DFT results

HSE06 (partly with r2SCAN force constants) + T-matrix and Boltzmann transport run on 3C-SiC (F-43m, cubic), O-for-C substitution, charge +1, 1 unpaired electron, no free-carrier scattering, 1e20 defects/cm³ (remark: the same calculation in r2SCAN missed its lab check on dopants that give free carriers; the defect's scattering is probably a little low; leaves out scattering by the defect's spin or reorientation) finished: k_L (T = 300 K, boundary scattering length 20 nm) = 34.2 W/(m·K), k_L (T = 300 K, boundary scattering length 100 nm) = 84.6 W/(m·K), k_L (T = 300 K, boundary scattering length 1000 nm) = 150 W/(m·K)